When the reaction Rh(EtCp)* + H* → Rh* + EtCpH* on Rh(100) (EtCpH: 1-ethylcyclopentadiene) is calculated with optB88-vdW//rev-vdW-DF2 (remark: the same calculation in rev-vdW-DF2 missed its lab check; the path may rise further; only an estimate, as no saddle converged), the E_TS − E_IS, with the reactants adsorbed separately as the initial state is 1.92 eV.
We ran optB88-vdW//rev-vdW-DF2 on the reaction Ir(EtCp)(chd)* + O* → Ir(cyclo[CH2CHCHCHCHCH])(EtCp)* + OH* on Ir(100) (chd: 1,3-cyclohexadiene) (remark: the same calculation in rev-vdW-DF2 missed its lab check; an adsorbed state has a lower form, perhaps behind a barrier; a lower path, on which other bonds change too, may exist) and found that its E_TS − E_IS, with the reactants adsorbed separately as the initial state is 1.27 eV.
We ran rev-vdW-DF2 on Hf(NH)F4* + H* -> Hf(NH)F3* + HF* on Hf/N-terminated HfN (100) (remark: this method missed its lab check; freeing the products takes more than this barrier; only an estimate, as no saddle converged; a reactant or product has no intact minimum) and found that its E_TS − E_IS, with the reactants adsorbed separately as the initial state is 2.92 eV.